We ran r²SCAN on hexagonal MgIrGa (space group P-6m2) and found that its imaginary dielectric function ε_2 (interband only) at 3 eV is 15 and its imaginary dielectric function ε_2 (interband only) at 5 eV is 8.0. When orthorhombic La2PdAu (space group Amm2) is calculated with r²SCAN, the imaginary dielectric function ε_2 (interband only) at 0.5 eV is 63, the imaginary dielectric function ε_2 (interband only) at 0.75 eV is 33, the imaginary dielectric function ε_2 (interband only) at 1 eV is 24, the imaginary dielectric function ε_2 (interband only) at 1.25 eV is 20, the imaginary dielectric function ε_2 (interband only) at 1.5 eV is 16 and the imaginary dielectric function ε_2 (interband only) at 2 eV is 12. We ran r²SCAN on Mg3Au4Ga (space group P4/mmm) and found that its imaginary dielectric function ε_2 (interband only) at 0.5 eV is 33, its imaginary dielectric function ε_2 (interband only) at 0.75 eV is 43, its imaginary dielectric function ε_2 (interband only) at 1 eV is 45, its imaginary dielectric function ε_2 (interband only) at 1.25 eV is 51, its imaginary dielectric function ε_2 (interband only) at 1.5 eV is 40 and its imaginary dielectric function ε_2 (interband only) at 2 eV is 19. We ran r²SCAN on hexagonal Ba2AuZnSn2 (space group P-6m2) and found that its imaginary dielectric function ε_2 (interband only) at 3 eV is 9.2 and its imaginary dielectric function ε_2 (interband only) at 5 eV is 7.1. We ran r²SCAN on orthorhombic Th3Tl5 (space group Cmcm) and found that its imaginary dielectric function ε_2 (interband only) at 0.5 eV is 69, its imaginary dielectric function ε_2 (interband only) at 0.75 eV is 51, its imaginary dielectric function ε_2 (interband only) at 1 eV is 47, its imaginary dielectric function ε_2 (interband only) at 1.25 eV is 39, its imaginary dielectric function ε_2 (interband only) at 1.5 eV is 31 and its imaginary dielectric function ε_2 (interband only) at 2 eV is 26. We ran r²SCAN on Y5AgZn2 (space group I4/mcm) and found that its imaginary dielectric function ε_2 (interband only) at 3 eV is 5.5 and its imaginary dielectric function ε_2 (interband only) at 5 eV is 5.2. When tetragonal LaZnGa3 (space group I4mm) is calculated with r²SCAN, the imaginary dielectric function ε_2 (interband only) at 3 eV is 20 and the imaginary dielectric function ε_2 (interband only) at 5 eV is 6.6. When TaNbRhCu (space group Pmmm) is calculated with r²SCAN, the imaginary dielectric function ε_2 (interband only) at 0.5 eV is 72, the imaginary dielectric function ε_2 (interband only) at 0.75 eV is 62, the imaginary dielectric function ε_2 (interband only) at 1 eV is 46, the imaginary dielectric function ε_2 (interband only) at 1.25 eV is 37, the imaginary dielectric function ε_2 (interband only) at 1.5 eV is 36 and the imaginary dielectric function ε_2 (interband only) at 2 eV is 24. When orthorhombic Sr5Ca2Sn3N2 (space group Cmmm) is calculated with r²SCAN, the imaginary dielectric function ε_2 (interband only) at 3 eV is 8.4 and the imaginary dielectric function ε_2 (interband only) at 5 eV is 5.6. When tetragonal Ba2Au7In (space group P-4m2) is calculated with r²SCAN, the imaginary dielectric function ε_2 (interband only) at 0.5 eV is 55, the imaginary dielectric function ε_2 (interband only) at 0.75 eV is 41, the imaginary dielectric function ε_2 (interband only) at 1 eV is 35, the imaginary dielectric function ε_2 (interband only) at 1.25 eV is 27, the imaginary dielectric function ε_2 (interband only) at 1.5 eV is 20 and the imaginary dielectric function ε_2 (interband only) at 2 eV is 10. We ran r²SCAN on hexagonal Ni7Pd (space group P-6m2) and found that its imaginary dielectric function ε_2 (interband only) at 3 eV is 11 and its imaginary dielectric function ε_2 (interband only) at 5 eV is 5.2. When monoclinic MgPdZn6 (space group C2/m) is calculated with r²SCAN, the imaginary dielectric function ε_2 (interband only) at 3 eV is 12 and the imaginary dielectric function ε_2 (interband only) at 5 eV is 4.0.